Calculated properties

| crystal | symmetry | method | lattice constant a [Å] | lattice constant c [Å] |
|---|---|---|---|---|
| hexagonal Eu3MnCoC6 | P63/m | PBE+U | 8.249 | 5.272 |